Computed values

cubic calcium titanate
functional: DFT (PBE)
wavenumber of the lowest-lying optical phonon at the Brillouin zone centre (negative if imaginary): -143.2 cm^-1

hexagonal cesium magnesium chloride, (0001) biaxial strain, ε = +0.5%
functional: DFT (PBE)
wavenumber of the lowest-lying optical phonon at the Brillouin zone centre (negative if imaginary): 28.97 cm^-1
average ε_∞: 2.607
polarization-averaged long-wavelength refractive index: 1.615
refractive index difference n_e − n_o: 0.018

ZrVSi2 (Immm)
functional: PET-MAD-S 1.6 (machine-learned potential)
wavenumber of the lowest-lying optical phonon at the Brillouin zone centre (negative if imaginary): 13.55 cm^-1

Sb2SSeTe (R3m)
functional: PET-MAD-S 1.6+D3(BJ) (machine-learned potential)
wavenumber of the lowest-lying optical phonon at the Brillouin zone centre (negative if imaginary): 46.41 cm^-1

Mo3InTe3 (P63/m)
functional: DFT (LDA)
wavenumber of the lowest-lying optical phonon at the Brillouin zone centre (negative if imaginary): 40.12 cm^-1

B2 PtAl, (001) biaxial strain, ε = -1.5%
functional: DFT (PBE)
wavenumber of the lowest-lying optical phonon at the Brillouin zone centre (negative if imaginary): 206.6 cm^-1

molybdenum mononitride (P63/mmc), (0001) biaxial strain, ε = -1%
functional: MACE-MPA-0 (machine-learned potential)
wavenumber of the lowest-lying optical phonon at the Brillouin zone centre (negative if imaginary): 109.2 cm^-1

ordered Si0.5Sn0.5 (Pmma)
functional: PET-OMAD-S (machine-learned potential)
wavenumber of the lowest-lying optical phonon at the Brillouin zone centre (negative if imaginary): 59.58 cm^-1

ZnScGaC2 (P-4m2)
functional: SevenNet-0 (machine-learned potential)
wavenumber of the lowest-lying optical phonon at the Brillouin zone centre (negative if imaginary): 122.4 cm^-1

CdI2, sheet, +1.5% biaxial strain in its plane
functional: DFT (PBEsol)
wavenumber of the lowest-lying optical phonon at the Brillouin zone centre (negative if imaginary): 50.64 cm^-1

tantala (Cmmm)
functional: DFT (PBE)
wavenumber of the lowest-lying optical phonon at the Brillouin zone centre (negative if imaginary): -28.09 cm^-1
average ε_∞: 5.455
experimental value: Ta2O5 (phase not stated): electronic permittivity = 4.8

CaH2O2, two-dimensional crystal, biaxially strained in plane by +3%
functional: DFT (r2SCAN)
wavenumber of the lowest-lying optical phonon at the Brillouin zone centre (negative if imaginary): 237.3 cm^-1

NbTa2Si6 (C222)
functional: MACE-MPA-0 (machine-learned potential)
wavenumber of the lowest-lying optical phonon at the Brillouin zone centre (negative if imaginary): 123.8 cm^-1

Zr2IrRuNi2Si4 (C222)
functional: PET-OMat-S (machine-learned potential)
wavenumber of the lowest-lying optical phonon at the Brillouin zone centre (negative if imaginary): 81.57 cm^-1

cassiterite (tin dioxide), +3% strain applied along the [001] axis
functional: DFT (PBE)
wavenumber of the lowest-lying optical phonon at the Brillouin zone centre (negative if imaginary): 113.0 cm^-1

HfZrCN (P21/m)
functional: MACE-MPA-0 (machine-learned potential)
wavenumber of the lowest-lying optical phonon at the Brillouin zone centre (negative if imaginary): 109.0 cm^-1

CoRhNiAl3 (P3m1)
functional: SevenNet-0 (machine-learned potential)
wavenumber of the lowest-lying optical phonon at the Brillouin zone centre (negative if imaginary): 123.9 cm^-1

ordered Pd2Ge0.75Si0.25 (Pmm2)
functional: MACE-MPA-0 (machine-learned potential)
wavenumber of the lowest-lying optical phonon at the Brillouin zone centre (negative if imaginary): -79.65 cm^-1

TlRbH2 (P4/mmm)
functional: DFT (PBEsol)
wavenumber of the lowest-lying optical phonon at the Brillouin zone centre (negative if imaginary): -169.3 cm^-1

AuCu3-type ScGa3
functional: SevenNet-l3i5 (machine-learned potential)
wavenumber of the lowest-lying optical phonon at the Brillouin zone centre (negative if imaginary): 102.1 cm^-1

W7Co (C2/m)
functional: SevenNet-0 (machine-learned potential)
remark: not the ground state
wavenumber of the lowest-lying optical phonon at the Brillouin zone centre (negative if imaginary): 49.66 cm^-1

Mo2RuN3 (Cmc21)
functional: MACE-MPA-0 (machine-learned potential)
wavenumber of the lowest-lying optical phonon at the Brillouin zone centre (negative if imaginary): 59.45 cm^-1

ScSbSeTe2, two-dimensional crystal, biaxially strained in plane by +1%
functional: DFT (r2SCAN)
wavenumber of the lowest-lying optical phonon at the Brillouin zone centre (negative if imaginary): 48.12 cm^-1

ordered HgS0.5Se0.5 (P3m1), (0001) biaxial strain, ε = +1.2%
functional: Stillinger-Weber (force field)
wavenumber of the lowest-lying optical phonon at the Brillouin zone centre (negative if imaginary): 49.84 cm^-1

YAlN2 (P-4m2)
functional: DFT (PBE)
wavenumber of the lowest-lying optical phonon at the Brillouin zone centre (negative if imaginary): 235.4 cm^-1
average ε_∞: 6.341
polarization-averaged long-wavelength refractive index: 2.518
refractive index difference n_e − n_o: 0.077

BaSn2S3 (Cmcm)
functional: PET-OMat-S (machine-learned potential)
wavenumber of the lowest-lying optical phonon at the Brillouin zone centre (negative if imaginary): -149.7 cm^-1

Cd2ZnTe3 (I-4m2), -3% strain applied along the [001] axis
functional: DFT (LDA)
wavenumber of the lowest-lying optical phonon at the Brillouin zone centre (negative if imaginary): 31.00 cm^-1

NbRhCo2 (P4/mmm)
functional: DFT (PBEsol)
wavenumber of the lowest-lying optical phonon at the Brillouin zone centre (negative if imaginary): 158.8 cm^-1

MgZn4O5 (C2/m)
functional: DFT (r2SCAN)
wavenumber of the lowest-lying optical phonon at the Brillouin zone centre (negative if imaginary): 126.9 cm^-1
average ε_∞: 4.343
polarization-averaged long-wavelength refractive index: 2.084

TiMo3 (Cmmm)
functional: SevenNet-l3i5 (machine-learned potential)
wavenumber of the lowest-lying optical phonon at the Brillouin zone centre (negative if imaginary): 84.26 cm^-1

alpha-gallium(III) oxide (R-3c), (0001) biaxial strain, ε = -1%
functional: DFT (PBEsol)
wavenumber of the lowest-lying optical phonon at the Brillouin zone centre (negative if imaginary): 153.7 cm^-1

SnSi3 (P3m1), at 2 GPa
functional: PET-OMat-S (machine-learned potential)
wavenumber of the lowest-lying optical phonon at the Brillouin zone centre (negative if imaginary): 65.48 cm^-1